DFT results

Crystal; Symmetry; Method; Bulk modulus [GPa]
Pb₅Ti₅O₁₄; P1, #1; r²SCAN+U; 59